We ran rev-vdW-DF2 on *AlH(CH3)2Cl → *AlH(CH3)2 + *Cl on NiAl(100) (Al-terminated) and found that its transition-state Al–Cl bond length for the bond being broken is 3.24 angstrom, its ν‡ (magnitude of the imaginary frequency, fixed slab) is 46 1/cm, its net Bader charge of the adsorbate at the transition state is -1.24 e and its ZPE(TS) − ZPE(reactant state) is 0.02 eV.

We ran rev-vdW-DF2 on the Al(CH3)–Cl bond-breaking step Al(CH3)Cl* → Al(CH3)* + Cl* on Al-terminated D023-ZrAl3(110) and found that its transition-state Al–Cl bond length for the bond being broken is 3.12 angstrom, its ν‡ (magnitude of the imaginary frequency, fixed slab) is 61 1/cm, its net Bader charge of the adsorbate at the transition state is -0.80 e and its ZPE(TS) − ZPE(reactant state) is -0.01 eV.

We ran rev-vdW-DF2 on the elementary step AlH(CH3)Cl* → AlH(CH3)* + Cl* at the Al/Ru-terminated (110) surface of RuAl and found that its transition-state Al–Cl bond length for the bond being broken is 2.64 angstrom, its ν‡ (magnitude of the imaginary frequency, fixed slab) is 46 1/cm, its net Bader charge of the adsorbate at the transition state is 0.20 e and its ZPE(TS) − ZPE(reactant state) is -0.02 eV.

We ran rev-vdW-DF2 on Al(CH3)2ClI* dissociating to Al(CH3)2I* + Cl* on Al/Cu-terminated θ-CuAl2(101) and found that its transition-state Al–Cl bond length for the bond being broken is 2.41 angstrom, its ν‡ (magnitude of the imaginary frequency, fixed slab) is 64 1/cm, its net Bader charge of the adsorbate at the transition state is -0.81 e and its ZPE(TS) − ZPE(reactant state) is 0.00 eV.